Relaxed structures from a DFT study of these cases:
- an O vacancy with added 2 H near the interface of Al2SiO5 on GaN(0001)
- an O vacancy near the interface of Al2SiO5 on GaN(0001)

They can include metastable forms and reference structures, such as a clean host or a free molecule. Learned potentials proposed many of the starting structures, and made any amorphous part.

A periodic cell (Al30Ga75H6N75O75Si15, charge +4), relaxed in r2SCAN:
276
Lattice="11.4785 0 0 -0.4415 11.47 0 0.5053 -0.5656 23.5528" pbc="T T T"
N 3.593 0.929 0.036
N 7.24 8.605 0.049
N 0.99 10.139 0.039
N 0.467 1.671 0.066
N 2.737 3.951 0.056
N 8.081 5.556 0.089
N 10.283 7.848 0.061
N 9.379 10.877 0.076
Ga 8.462 0.729 0.493
Ga 5.382 1.463 0.544
Ga 7.622 3.752 0.625
Ga 1.438 5.287 0.633
Ga 9.888 6.016 0.631
Ga 6.706 6.834 0.65
Ga 3.636 7.537 0.555
Ga 5.852 9.826 0.582
Ga 2.805 10.557 0.61
Ga 2.243 2.196 0.693
Ga 10.679 2.999 0.651
Ga 4.481 4.559 0.671
Ga 0.588 8.331 0.664
Ga 8.942 9.085 0.73
Ga -0.332 11.382 0.723
N 8.477 0.692 2.483
N 5.405 1.445 2.505
N 3.628 7.556 2.549
N 5.856 9.878 2.543
N 2.3 2.194 2.621
N 10.688 2.975 2.6
N 7.61 3.742 2.563
N 4.515 4.502 2.605
N 1.441 5.284 2.586
N 9.834 6.038 2.587
N 6.733 6.805 2.605
N 0.571 8.328 2.598
N 8.955 9.097 2.648
N 2.762 10.616 2.569
N -0.339 11.375 2.642
Ga 6.729 0.181 3.182
Ga 3.645 0.92 3.206
Ga 8.922 2.458 3.201
Ga 5.843 3.225 3.195
Ga 2.749 3.99 3.224
Ga 11.152 4.763 3.218
Ga 8.061 5.531 3.214
Ga 4.957 6.298 3.204
Ga 1.892 7.057 3.238
Ga 10.285 7.817 3.242
Ga 7.169 8.593 3.219
Ga 4.086 9.338 3.187
Ga 1.007 10.11 3.243
Ga 9.358 10.895 3.227
Ga 0.533 1.695 3.251
N 6.733 0.175 5.15
N 3.643 0.924 5.168
N 0.547 1.687 5.206
N 8.932 2.456 5.166
N 5.848 3.225 5.162
N 2.754 3.982 5.184
N 11.155 4.754 5.176
N 8.061 5.516 5.182
N 4.961 6.285 5.164
N 1.883 7.056 5.194
N 10.283 7.823 5.197
N 7.172 8.587 5.179
N 4.085 9.343 5.16
N 0.998 10.113 5.198
N 9.374 10.883 5.181
Ga 11.582 -0.101 5.83
Ga 8.496 0.674 5.8
Ga 5.402 1.441 5.781
Ga 2.32 2.196 5.809
Ga 10.703 2.971 5.786
Ga 7.612 3.729 5.788
Ga 4.521 4.506 5.782
Ga 1.441 5.269 5.8
Ga 9.836 6.035 5.787
Ga 6.721 6.798 5.777
Ga 3.654 7.562 5.803
Ga 0.571 8.335 5.833
Ga 8.942 9.093 5.802
Ga 5.843 9.859 5.792
Ga 2.764 10.611 5.816
N 5.393 1.444 7.748
N 6.717 6.786 7.746
N 11.575 -0.115 7.813
N 8.51 0.666 7.768
N 2.319 2.187 7.787
N 10.71 2.969 7.754
N 7.616 3.719 7.798
N 4.517 4.504 7.761
N 1.445 5.271 7.763
N 9.845 6.036 7.752
N 3.667 7.548 7.768
N 0.592 8.343 7.806
N 8.95 9.079 7.771
N 5.844 9.86 7.763
N 2.76 10.603 7.795
Ga 6.73 0.184 8.349
Ga 5.811 3.22 8.344
Ga 8.071 5.548 8.297
Ga 3.648 0.905 8.406
Ga 0.537 1.679 8.376
Ga 8.972 2.432 8.356
Ga 2.753 3.986 8.37
Ga 11.164 4.751 8.355
Ga 4.966 6.273 8.407
Ga 1.913 7.049 8.391
Ga 10.3 7.823 8.379
Ga 7.175 8.571 8.356
Ga 4.083 9.323 8.408
Ga 9.361 10.847 8.44
Ga 1.007 10.127 8.47
N 6.72 0.216 10.293
N 0.506 1.677 10.343
N 2.744 3.979 10.349
N 11.173 4.747 10.324
N 8.082 5.533 10.292
N 10.346 7.804 10.341
N 7.165 8.54 10.306
N 3.653 0.904 10.393
N 8.966 2.456 10.401
N 5.825 3.237 10.378
N 4.976 6.238 10.424
N 1.95 7.039 10.364
N 4.091 9.292 10.383
N 9.307 10.839 10.445
N 1.004 10.158 10.517
Ga 7.619 3.744 10.585
Ga 5.871 9.864 10.845
Ga 2.283 2.177 10.857
Ga 1.448 5.276 10.926
Ga 9.857 6.035 10.86
Ga 6.755 6.775 10.923
Ga 11.502 -0.075 11.029
Ga 8.43 0.684 11.017
Ga 5.408 1.429 10.96
Ga 10.734 2.992 10.975
Ga 4.478 4.476 11.016
Ga 0.628 8.314 10.959
Ga 8.929 8.998 11.032
Ga 3.686 7.532 11.06
Ga 2.837 10.586 11.123
H 8.921 8.544 12.495
O 6.057 10.265 12.593
O 2.194 2.073 12.727
O 9.747 5.671 12.716
O 1.215 5.499 12.835
O 6.842 6.499 12.816
O 1.167 8.187 12.787
O 11.075 0.43 12.854
O 8.246 1.003 12.929
O 5.383 1.691 12.866
O 11.094 3.185 12.882
O 4.108 4.122 12.891
O 3.424 10.424 12.879
O 3.793 7.123 13.049
Al 11.163 4.859 13.435
Al 0.592 1.798 13.508
Al 3.778 2.213 13.575
Al 8.335 6.061 13.748
Al 9.577 0.142 13.845
Al 2.112 6.743 13.774
Al 6.743 1.201 13.879
Al 5.465 7.056 13.866
Si 6.513 9.902 14.048
O 8.149 10.072 14.029
Si 0.611 8.904 14.161
O 10.586 9.331 14.232
Si 4.115 4.695 14.429
O 1.463 10.218 14.448
Si 2.969 10.791 14.365
O 3.478 0.881 14.648
O 5.942 8.535 14.627
O 5.401 5.567 14.826
O 8.711 7.272 14.838
H 7.605 3.26 14.928
O 8.468 4.608 14.864
O 6.468 -0.244 14.971
Al 9.099 8.89 14.98
O 7.003 2.481 15.143
O 3.953 3.221 15.112
O 2.832 5.527 15.053
O 1 7.553 15.068
O 0.783 1.722 15.178
O 11.061 5.219 15.198
O 9.685 0.79 15.396
O 3.646 10.268 15.832
Si 9.643 4.753 15.969
H 6.318 4.719 16.174
Al 1.02 0.778 16.544
Al 11.456 6.729 16.451
O 8.852 9.63 16.471
Al 5.602 -0.383 16.631
O 5.244 1.483 16.665
Al 3.466 2.41 16.713
O 10.004 3.322 16.699
O 0.727 10.54 16.807
Si 6.546 2.447 16.882
O 1.739 3.51 16.912
Al 2.695 5.079 16.94
Al 9.52 1.361 16.967
O 6.49 4.138 16.95
O 9.661 6.027 17
O 2.636 0.951 17.286
O 7.827 1.608 17.43
O 1.392 6.198 17.39
O 11.064 8.157 17.367
Al 2.643 10.622 17.383
Al 11.637 3.245 17.577
O 3.961 3.922 17.645
O 3.843 6.628 17.637
O 6.666 6.725 17.683
O 6.521 10.216 17.67
O 11.269 1.4 17.82
Si 0.331 9.423 17.933
Si 8.155 9.821 17.857
Al 8.38 6.735 18.233
O 1.974 9.052 18.154
O 4.196 10.848 18.197
O 9.289 -0.168 18.366
Al 2.363 7.331 18.432
Al 5.431 4.212 18.546
Si 5.278 6.948 18.469
O 6.185 2.671 18.732
O 8.36 8.47 18.727
O 11.22 4.154 18.979
O 4.975 8.36 19.171
Al 5.423 10.102 19.205
O 11.199 10.221 19.158
Al 10.742 0.193 19.288
O 8.725 5.305 19.28
Al 7.525 1.715 19.369
O 9.121 2.568 19.443
O 5.306 5.641 19.526
Si 9.735 4.122 19.626
O 7.06 0.091 19.975
O 2.077 6.95 20.032
O 10.678 0.956 20.912
O 5.325 10.017 21.067
O 7.548 2.107 21.242
O 10.168 3.838 21.236
O 1.713 -0.37 21.284
O 1.463 2.571 21.3
O 4.732 2.681 21.264
O 2.36 4.726 21.308
O 9.392 7.288 21.281
O 6.343 7.508 21.331
O 8.021 9.836 21.319
O 6.639 4.475 21.394
O 0.221 8.651 21.437
O 2.912 9.05 21.356
Al 9.409 2.194 21.506
Al 5.642 5.906 21.53
O 0.328 6.032 21.484
Si 2.401 6.361 21.496
O 4.038 6.708 21.513
Si 6.733 10.771 21.482
Al 0.498 4.233 21.624
Al 4.58 8.459 21.586
Al 7.93 8.122 21.706
Al 0.838 1.009 21.765
Si 6.25 2.99 21.821
Al 3.116 3.206 21.754
Si 1.503 9.599 21.814
Si 10.877 7.315 21.857
H 4.056 0.335 22.567
H 8.567 5.008 22.62
H 9.899 10.228 22.61
N 7.176 -0.327 23.241
N 9.435 1.95 23.401
N 2.32 6.517 23.384
N 6.321 2.714 23.537
N 11.698 4.165 23.531
N 5.486 5.715 23.535
N 4.628 8.746 23.517

A periodic cell (Al30Ga75H6N75O75Si15, charge +4), relaxed in r2SCAN:
276
Lattice="11.4785 0 0 -0.4415 11.47 0 0.5053 -0.5656 23.5528" pbc="T T T"
N 3.586 0.911 0.036
N 0.982 10.124 0.041
N 0.47 1.654 0.071
N 2.704 3.948 0.082
N 8.072 5.538 0.088
N 10.271 7.834 0.054
N 7.231 8.599 0.058
N 9.373 10.861 0.086
Ga 8.45 0.703 0.51
Ga 5.384 1.485 0.488
Ga 7.565 3.728 0.578
Ga 4.517 4.499 0.569
Ga 1.419 5.278 0.625
Ga 9.873 5.997 0.613
Ga 6.696 6.815 0.635
Ga 3.633 7.513 0.556
Ga 0.575 8.317 0.65
Ga 5.845 9.824 0.579
Ga 2.801 10.547 0.604
Ga 2.247 2.181 0.692
Ga 10.695 2.988 0.676
Ga 8.937 9.068 0.729
Ga -0.337 11.368 0.722
N 8.473 0.668 2.501
N 5.404 1.429 2.486
N 7.601 3.721 2.55
N 2.3 2.173 2.627
N 10.694 2.959 2.625
N 4.522 4.474 2.56
N 1.431 5.273 2.588
N 9.83 6.019 2.584
N 6.731 6.79 2.603
N 3.622 7.538 2.554
N 0.566 8.312 2.594
N 5.851 9.862 2.55
N 2.758 10.6 2.572
N -0.343 11.359 2.648
N 8.952 9.081 2.655
Ga 6.718 0.169 3.173
Ga 3.653 0.906 3.195
Ga 8.914 2.443 3.186
Ga 5.836 3.204 3.174
Ga 2.758 3.978 3.187
Ga 11.15 4.749 3.217
Ga 8.055 5.507 3.19
Ga 4.953 6.264 3.17
Ga 1.885 7.041 3.229
Ga 10.282 7.797 3.23
Ga 7.163 8.575 3.209
Ga 4.082 9.32 3.176
Ga 1.005 10.093 3.235
Ga 9.355 10.879 3.229
Ga 0.538 1.677 3.253
N 6.731 0.155 5.155
N 3.649 0.906 5.176
N 0.551 1.667 5.214
N 8.932 2.43 5.174
N 5.847 3.197 5.166
N 2.756 3.966 5.169
N 11.156 4.735 5.183
N 8.063 5.494 5.18
N 4.96 6.262 5.155
N 1.881 7.038 5.195
N 10.286 7.804 5.195
N 7.17 8.568 5.185
N 4.082 9.325 5.161
N 0.997 10.096 5.2
N 9.374 10.869 5.194
Ga 11.585 -0.117 5.829
Ga 8.486 0.651 5.807
Ga 5.407 1.414 5.79
Ga 2.325 2.182 5.796
Ga 10.705 2.95 5.778
Ga 7.613 3.706 5.77
Ga 4.52 4.483 5.76
Ga 1.446 5.249 5.786
Ga 9.839 6.017 5.774
Ga 6.721 6.774 5.755
Ga 3.654 7.544 5.783
Ga 0.572 8.319 5.825
Ga 8.947 9.075 5.785
Ga 5.838 9.842 5.781
Ga 2.763 10.592 5.809
N 11.582 -0.128 7.822
N 8.492 0.632 7.803
N 5.408 1.405 7.784
N 2.322 2.174 7.789
N 10.716 2.946 7.758
N 7.623 3.695 7.802
N 4.52 4.479 7.756
N 1.452 5.251 7.763
N 9.856 6.019 7.753
N 6.724 6.762 7.751
N 3.666 7.534 7.764
N 0.596 8.331 7.81
N 8.961 9.063 7.76
N 5.838 9.835 7.764
N 2.761 10.583 7.8
Ga 8.981 2.404 8.343
Ga 5.816 3.196 8.326
Ga 11.173 4.73 8.348
Ga 8.087 5.519 8.267
Ga 7.186 8.565 8.315
Ga 6.721 0.125 8.406
Ga 3.64 0.886 8.402
Ga 0.546 1.662 8.385
Ga 2.757 3.968 8.367
Ga 4.958 6.253 8.365
Ga 1.911 7.03 8.38
Ga 10.306 7.81 8.367
Ga 4.082 9.306 8.41
Ga 9.375 10.825 8.437
Ga 1.011 10.113 8.477
N 11.185 4.732 10.326
N 8.103 5.502 10.304
N 10.356 7.799 10.333
N 7.192 8.534 10.267
N 6.698 0.105 10.426
N 3.639 0.889 10.387
N 0.517 1.669 10.366
N 8.979 2.425 10.395
N 5.835 3.213 10.368
N 2.759 3.971 10.364
N 4.978 6.231 10.418
N 1.948 7.021 10.36
N 4.085 9.274 10.397
N 9.327 10.817 10.445
N 1.011 10.153 10.546
Ga 7.632 3.704 10.557
Ga 6.767 6.772 10.746
Ga 2.293 2.171 10.876
Ga 1.456 5.264 10.94
Ga 9.885 6.032 10.851
Ga 8.452 0.652 10.999
Ga 5.385 1.408 10.952
Ga 10.741 2.984 10.985
Ga 4.491 4.462 10.991
Ga 3.67 7.521 11.049
Ga 0.634 8.306 10.961
Ga 8.951 8.983 11.029
Ga 5.858 9.746 10.953
Ga 11.502 -0.078 11.063
Ga 2.846 10.583 11.143
H 8.867 8.53 12.492
O 9.834 5.774 12.723
O 5.327 1.71 12.818
O 2.22 2.171 12.757
O 6.8 6.39 12.844
O 1.174 8.172 12.784
O 5.98 9.153 12.775
O 11.03 0.484 12.88
O 8.178 0.936 12.87
O 11.101 3.219 12.885
O 4.296 4.302 12.937
O 1.274 5.494 12.855
H 6.344 5.529 12.885
O 3.562 10.528 12.885
O 3.795 7.22 13.071
Al 0.597 1.833 13.522
Al 11.207 4.884 13.462
Al 3.799 2.258 13.626
Al 6.718 1.281 13.827
Al 8.471 6.115 13.804
Al 2.127 6.767 13.803
Al 5.427 7.526 13.808
Al 9.521 0.259 13.903
O 8.11 10.137 14.037
Si 0.642 8.93 14.149
O 10.608 9.324 14.204
Si 6.512 9.808 14.204
O 1.498 10.262 14.331
Si 3.003 10.851 14.364
Si 4.15 4.779 14.489
O 3.467 0.938 14.678
O 6.354 -0.239 14.799
O 8.554 4.718 14.842
O 8.517 7.452 14.773
O 5.421 5.818 14.86
O 6.935 2.524 14.951
Al 9.129 8.987 15.003
O 4.01 3.301 15.146
O 2.881 5.597 15.088
O 1.054 7.608 15.086
O 5.962 8.586 15.096
O 0.758 1.717 15.185
O 11.12 5.271 15.213
O 9.562 0.915 15.452
H 5.898 5.774 15.727
O 3.635 10.31 15.829
Si 9.673 4.795 15.97
Si 6.576 2.516 16.501
Al 11.502 6.75 16.477
O 8.944 9.762 16.48
Al 5.596 -0.323 16.647
Al 1.019 0.802 16.567
O 5.238 1.536 16.726
O 10.047 3.38 16.698
Al 3.515 2.43 16.804
O 0.76 10.547 16.753
O 1.766 3.532 16.91
Al 9.429 1.533 17.044
O 9.68 6.103 16.959
O 6.442 3.987 17.092
Al 2.734 5.073 17.083
O 2.635 0.97 17.313
O 11.076 8.194 17.339
O 7.657 1.665 17.409
O 1.414 6.219 17.43
Al 2.644 10.644 17.392
Al 11.67 3.264 17.596
O 6.663 6.707 17.602
O 6.523 10.265 17.611
O 3.843 6.597 17.672
O 11.281 1.429 17.818
O 3.954 3.884 17.805
Si 8.154 9.887 17.835
Si 0.331 9.463 17.908
Al 8.371 6.739 18.201
O 1.968 9.081 18.173
O 4.196 10.851 18.197
O 9.219 -0.087 18.405
Si 5.311 6.91 18.467
Al 2.382 7.365 18.47
Al 5.543 4.102 18.611
O 8.332 8.496 18.65
O 11.255 4.168 19.001
O 5.01 8.35 19.122
O 11.173 10.286 19.099
O 9.167 2.557 19.169
O 8.76 5.31 19.236
Al 5.432 10.102 19.197
Al 10.714 0.26 19.268
Al 7.562 1.702 19.336
O 5.382 5.624 19.521
O 6.233 2.823 19.573
Si 9.728 4.082 19.57
O 7.005 0.078 19.949
O 2.056 6.949 20.057
O 10.676 0.947 20.926
O 5.32 9.996 21.068
O 10.122 3.755 21.186
O 1.712 -0.392 21.281
O 7.73 2.007 21.259
O 1.423 2.565 21.301
O 2.321 4.725 21.315
O 9.364 7.322 21.267
O 6.333 7.517 21.341
O 8.014 9.85 21.303
O 4.635 2.647 21.372
O 0.217 8.634 21.43
O 2.914 9.023 21.37
Si 6.269 2.945 21.484
O 6.707 4.491 21.468
Al 5.674 5.885 21.509
O 0.232 5.996 21.452
Si 2.431 6.35 21.503
O 4.056 6.685 21.496
Si 6.721 10.781 21.467
Al 9.458 2.134 21.637
Al 0.453 4.222 21.588
Al 4.591 8.444 21.607
Al 7.913 8.142 21.715
Al 0.843 0.99 21.766
Al 3.063 3.203 21.781
Si 10.849 7.303 21.839
Si 1.5 9.577 21.814
H 4.037 0.338 22.568
H 8.525 4.984 22.619
H 9.889 10.215 22.619
N 7.171 -0.353 23.243
N 6.334 2.676 23.391
N 2.312 6.509 23.373
N 9.462 1.925 23.489
N 11.68 4.15 23.518
N 5.477 5.707 23.534
N 4.62 8.728 23.533

A periodic cell (Al30Ga75H6N75O75Si15, charge +4), relaxed in r2SCAN:
276
Lattice="11.4785 0 0 -0.4415 11.47 0 0.5053 -0.5656 23.5528" pbc="T T T"
N 3.581 0.917 0.042
N 7.226 8.596 0.05
N 0.983 10.126 0.047
N 0.463 1.659 0.08
N 2.697 3.956 0.094
N 8.068 5.543 0.088
N 10.271 7.84 0.062
N 9.371 10.864 0.086
Ga 8.448 0.713 0.498
Ga 5.379 1.49 0.492
Ga 3.627 7.521 0.546
Ga 7.564 3.729 0.567
Ga 4.508 4.509 0.58
Ga 1.421 5.291 0.636
Ga 9.866 6.004 0.62
Ga 6.688 6.817 0.629
Ga 5.843 9.826 0.569
Ga 2.803 10.551 0.601
Ga 2.242 2.186 0.695
Ga 10.683 2.994 0.668
Ga 0.577 8.32 0.656
Ga 8.928 9.073 0.724
Ga -0.34 11.37 0.721
N 8.47 0.673 2.494
N 5.403 1.433 2.49
N 7.598 3.726 2.546
N 5.849 9.865 2.544
N 2.298 2.178 2.629
N 10.688 2.964 2.62
N 4.519 4.482 2.568
N 1.431 5.28 2.599
N 9.823 6.025 2.591
N 6.726 6.793 2.602
N 3.621 7.545 2.552
N 0.562 8.316 2.599
N 2.76 10.602 2.571
N -0.347 11.362 2.647
N 8.946 9.085 2.652
Ga 6.717 0.17 3.167
Ga 3.653 0.909 3.189
Ga 0.534 1.682 3.241
Ga 8.909 2.446 3.178
Ga 5.834 3.209 3.17
Ga 2.757 3.983 3.187
Ga 11.146 4.753 3.21
Ga 8.046 5.51 3.188
Ga 4.949 6.272 3.17
Ga 1.888 7.049 3.229
Ga 10.277 7.804 3.226
Ga 7.157 8.578 3.203
Ga 4.084 9.323 3.176
Ga 1.006 10.099 3.227
Ga 9.35 10.883 3.221
N 6.73 0.153 5.151
N 3.652 0.909 5.168
N 0.551 1.671 5.204
N 8.926 2.433 5.167
N 5.843 3.202 5.167
N 2.759 3.972 5.169
N 11.154 4.738 5.179
N 8.054 5.498 5.183
N 4.957 6.27 5.156
N 1.884 7.046 5.195
N 10.28 7.809 5.195
N 7.165 8.571 5.179
N 4.087 9.327 5.165
N 1.001 10.1 5.19
N 9.369 10.871 5.189
Ga 11.585 -0.116 5.807
Ga 8.481 0.654 5.798
Ga 5.41 1.413 5.782
Ga 2.329 2.185 5.779
Ga 10.7 2.949 5.758
Ga 7.608 3.706 5.764
Ga 4.521 4.493 5.762
Ga 1.446 5.256 5.771
Ga 9.833 6.018 5.758
Ga 6.713 6.784 5.757
Ga 3.656 7.548 5.793
Ga 0.572 8.325 5.808
Ga 8.934 9.078 5.779
Ga 5.842 9.843 5.79
Ga 2.768 10.597 5.798
N 10.713 2.939 7.742
N 1.451 5.262 7.747
N 9.85 6.013 7.744
N 11.586 -0.129 7.794
N 8.489 0.637 7.795
N 5.419 1.401 7.774
N 2.335 2.179 7.767
N 7.618 3.691 7.803
N 4.523 4.496 7.764
N 6.714 6.774 7.754
N 3.665 7.537 7.783
N 0.593 8.337 7.791
N 8.945 9.064 7.757
N 5.849 9.831 7.781
N 2.77 10.591 7.786
Ga 8.067 5.523 8.244
Ga 0.56 1.66 8.341
Ga 8.979 2.401 8.334
Ga 5.804 3.192 8.318
Ga 2.754 3.976 8.348
Ga 11.179 4.719 8.302
Ga 10.3 7.816 8.32
Ga 6.727 0.124 8.421
Ga 3.654 0.894 8.389
Ga 4.964 6.266 8.404
Ga 1.901 7.041 8.373
Ga 7.183 8.556 8.363
Ga 4.085 9.317 8.409
Ga 1.02 10.118 8.446
Ga 9.376 10.831 8.407
N 0.548 1.663 10.314
N 2.739 3.987 10.332
N 11.189 4.71 10.294
N 8.096 5.492 10.26
N 10.341 7.782 10.293
N 7.197 8.512 10.336
N 6.717 0.094 10.448
N 3.668 0.908 10.368
N 8.979 2.425 10.418
N 5.817 3.21 10.351
N 1.91 7.043 10.362
N 4.082 9.296 10.393
N 9.345 10.824 10.393
Ga 7.608 3.698 10.512
N 4.976 6.255 10.491
N 1.029 10.157 10.5
Ga 9.88 6.008 10.679
Ga 2.314 2.179 10.851
Ga 10.776 2.946 10.933
Ga 1.444 5.277 10.917
Ga 6.788 6.742 10.901
Ga 0.594 8.334 10.942
Ga 11.527 -0.082 10.991
Ga 8.479 0.632 11.025
Ga 5.412 1.405 10.98
Ga 4.476 4.464 10.984
Ga 3.627 7.556 11.037
Ga 8.969 9.004 11.003
Ga 5.85 9.735 10.987
Ga 2.852 10.617 11.123
H 9.347 4.48 12.543
H 9.13 8.668 12.482
O 2.263 2.085 12.724
O 9.74 5.355 12.707
O 11.103 0.44 12.795
O 5.442 1.727 12.848
O 4.077 4.167 12.848
O 1.179 5.571 12.836
O 7.115 6.305 12.801
O 0.844 8.264 12.804
O 5.838 9.121 12.838
O 8.295 0.792 12.907
O 11.169 3.154 12.863
O 3.575 10.663 12.865
O 3.484 7.487 13.045
H 6.325 5.918 13.333
Al 0.66 1.744 13.478
Al 3.867 2.34 13.581
Al 11.324 4.742 13.577
Al 1.937 6.881 13.81
Al 9.693 0.004 13.902
Al 6.843 1.238 13.852
Al 8.487 6.096 13.904
Al 5.03 7.695 13.923
O 8.08 9.949 13.997
Si 0.518 9.112 14.175
Si 6.489 9.752 14.243
Si 4.095 4.868 14.35
O 5.283 5.965 14.34
O 1.528 10.342 14.286
O 10.56 9.785 14.385
Si 3.022 10.959 14.351
O 9.394 7.332 14.551
O 3.52 1.048 14.704
O 6.41 -0.268 14.832
O 7.093 2.46 14.995
O 8.496 4.752 14.975
O 2.808 5.657 15.004
Al 9.172 8.93 14.994
O 0.736 1.676 15.148
O 4.071 3.413 15.11
O 0.906 7.751 15.096
O 5.917 8.561 15.162
O 11.117 5.2 15.266
O 9.6 0.703 15.446
O 3.645 10.36 15.798
Si 9.66 4.775 16.057
Si 6.657 2.508 16.525
Al 11.434 6.806 16.498
O 8.632 9.428 16.469
Al 1.038 0.822 16.564
Al 5.623 -0.318 16.663
O 5.3 1.536 16.704
Al 3.585 2.424 16.701
O 10.01 3.324 16.724
O 0.777 10.561 16.756
O 1.716 3.554 16.857
Al 9.449 1.388 16.994
Al 2.716 5.073 17.022
O 9.697 6.092 17.037
O 6.508 3.953 17.146
O 2.662 0.998 17.271
O 1.411 6.266 17.369
O 11.036 8.248 17.39
Al 2.653 10.668 17.371
O 7.718 1.634 17.461
Al 11.652 3.258 17.599
O 3.857 6.591 17.629
O 3.941 3.87 17.748
O 6.71 6.762 17.716
O 6.496 10.239 17.686
O 11.279 1.416 17.813
Si 0.37 9.48 17.933
Si 8.108 9.797 17.897
O 2 9.083 18.143
O 4.191 10.867 18.194
O 9.308 -0.194 18.301
Al 8.382 6.744 18.32
Al 2.412 7.363 18.439
Si 5.303 6.902 18.476
Al 5.513 4.087 18.591
O 8.357 8.495 18.825
O 11.243 4.156 19.006
O 4.937 8.335 19.147
O 11.27 10.32 19.14
Al 5.396 10.088 19.213
Al 10.728 0.238 19.269
O 9.163 2.535 19.336
O 8.763 5.295 19.306
Al 7.534 1.728 19.376
O 5.331 5.601 19.518
O 6.189 2.817 19.588
Si 9.739 4.078 19.625
O 7.054 0.074 19.955
O 2.065 6.938 20.021
O 10.675 0.928 20.925
O 5.324 10.004 21.068
O 10.153 3.783 21.236
O 1.732 -0.376 21.309
O 7.682 2.003 21.304
O 1.412 2.57 21.321
O 2.324 4.723 21.319
O 9.375 7.298 21.282
O 6.33 7.507 21.324
O 8.023 9.848 21.335
O 4.615 2.606 21.403
O 0.211 8.649 21.436
O 2.905 9.023 21.362
Si 6.238 2.939 21.512
O 6.674 4.485 21.476
Al 5.648 5.882 21.5
O 0.287 6.023 21.473
Si 2.402 6.354 21.488
O 4.035 6.689 21.503
Si 6.732 10.784 21.473
Al 9.441 2.142 21.586
Al 0.468 4.228 21.622
Al 4.583 8.441 21.588
Al 7.914 8.131 21.701
Al 0.834 0.992 21.776
Al 3.055 3.2 21.794
Si 1.501 9.587 21.821
Si 10.86 7.312 21.853
H 4.033 0.35 22.573
H 8.529 4.992 22.619
H 9.885 10.218 22.619
N 7.166 -0.349 23.249
N 6.319 2.686 23.415
N 2.308 6.514 23.38
N 9.458 1.93 23.461
N 11.682 4.163 23.54
N 5.468 5.712 23.536
N 4.618 8.733 23.521
